DFT results

According to hybrid DFT (HSE06), SnGe6Si [R3m] has a D(E) averaged from about 0.4 eV below to about 0.4 eV above E$_F$ of 0.018 states/eV per atom.
According to HISS, Co$_{\mathrm{Pt}}$ (next to 3 In and 9 Pt) in hexagonal Pt$_5$In [P-62m, hexagonal] (20% Co substitution) has a D(E) averaged from about 0.4 eV below to about 0.4 eV above E$_F$ of 0.390 states/eV per atom, a spin polarization P close to the Fermi level of -6.44 %, a M$_{tot}$ per cell of 2.073 Bohr magnetons and a maximum local spin moment of 2.032 Bohr magnetons.
According to DFT (r2SCAN), monoclinic Y$_4$CuIn [P2$_1$/m, monoclinic] has a D(E) averaged from about 0.4 eV below to about 0.4 eV above E$_F$ of 0.869 states/eV per atom.
According to DFT (LDA), neutral Vac$_{\mathrm{V}}$ in tetragonal V$_2$MoRu [P4/mmm, tetragonal] (periodic cell with 32 atoms) has a D(E) averaged from about 0.4 eV below to about 0.4 eV above E$_F$ of 0.721 states/eV per atom.
According to DFT (LDA), Ti3Cu2O [P4132] has a D(E) averaged from about 0.4 eV below to about 0.4 eV above E$_F$ of 0.960 states/eV per atom.
According to WC, neutral Y$_{\mathrm{i}}$ in tetragonal BaYB$_{12}$ [P4/mmm, tetragonal] (periodic cell with 28 atoms) has a D(E) averaged from about 0.4 eV below to about 0.4 eV above E$_F$ of 0.154 states/eV per atom.
According to DFT (r2SCAN), neutral V$_{\mathrm{Fe}}$ in tetragonal Ba$_3$Fe$_2$O$_5$Te [P4/mmm, tetragonal] (periodic cell with 33 atoms) (remark: not the ground state) has a D(E) averaged from about 0.4 eV below to about 0.4 eV above E$_F$ of 0.222 states/eV per atom, a spin polarization P close to the Fermi level of -14.73 %, a M$_{tot}$ per cell of 23.39 Bohr magnetons and a maximum local spin moment of 3.840 Bohr magnetons.
According to optB88-vdW, monoclinic RhAu$_2$Bi$_4$ [C2/m, monoclinic] has a D(E) averaged from about 0.4 eV below to about 0.4 eV above E$_F$ of 0.474 states/eV per atom.
According to DFT-PBEsol, Ca substituting for Eu in EuBi2O4Br [P4/mmm] (1 in 4) has a D(E) averaged from about 0.4 eV below to about 0.4 eV above E$_F$ of 0.508 states/eV per atom, a spin polarization P close to the Fermi level of 90.80 %, a M$_{tot}$ per cell of 17 Bohr magnetons and a maximum local spin moment of 5.970 Bohr magnetons.
According to DFT-PBEsol, a neutral Ge vacancy (10-fold site) in LaNi6Ge4 [P-6m2] (33-atom cell) has a D(E) averaged from about 0.4 eV below to about 0.4 eV above E$_F$ of 0.624 states/eV per atom.
At the DFT-PBEsol level, neutral V$_{\mathrm{Ca}}$ in hexagonal CaPtGa [P-6m2, hexagonal] (periodic cell with 36 atoms) shows a D(E) averaged from about 0.4 eV below to about 0.4 eV above E$_F$ of 0.566 states/eV per atom.
According to DFT-PBEsol, vanadium substituting for Ti in P-Ti$_3$AlC (1 of 24 replaced) has a D(E) averaged from about 0.4 eV below to about 0.4 eV above E$_F$ of 0.700 states/eV per atom.
According to DFT-PBEsol, Zr$_{\mathrm{Hf}}$ (site 3 of 3) in hexagonal Hf$_5$TiN$_6$ [P-6m2, hexagonal] (1 of 20 replaced) has a D(E) averaged from about 0.4 eV below to about 0.4 eV above E$_F$ of 0.252 states/eV per atom.
At the hybrid DFT (HSE06) level, neutral V$_{\mathrm{Ti}}$ (site 1 of 3) in hexagonal Ti$_7$Co$_3$ [P6$_3$mc, hexagonal] (periodic cell with 40 atoms) shows a D(E) averaged from about 0.4 eV below to about 0.4 eV above E$_F$ of 0.722 states/eV per atom.
At the v2-sregTM level, hexagonal TaRuGe [P-6m2, hexagonal] shows a D(E) averaged from about 0.4 eV below to about 0.4 eV above E$_F$ of 0.520 states/eV per atom.
At the DFT-PBEsol level, triclinic Fe$_9$Al$_7$In$_5$ [P1, triclinic] shows a D(E) averaged from about 0.4 eV below to about 0.4 eV above E$_F$ of 0.661 states/eV per atom, a spin polarization P close to the Fermi level of -46.35 %, a maximum local spin moment of 2.243 Bohr magnetons and an enthalpy of mixing ΔH$_{mix}$ from the C2/m end members Fe$_3$Al$_4$ and Fe$_3$In$_4$ of 58.61 meV per atom.